Computed values

| formula | case | method | ⟨r(Pt–N_amine)⟩ [Å] | d_avg(Pt–OH) [Å] | mean Pt–O(aqua) distance [Å] | number of solute–H···OH₂ hydrogen bonds to the outer waters | number of H-bonds accepted from outer-shell waters |
|---|---|---|---|---|---|---|---|
| Pt(C₂H₈N₂)(OH)(H₂O)⁺ (aq) | square planar, singlet, ligand bound by 2 amine N; ligand, in any protonation state: ethylenediamine | B3LYP-D4/C-PCM with 12 explicit outer waters | 2.046 | 2.054 | 2.093 | 7 | 3 |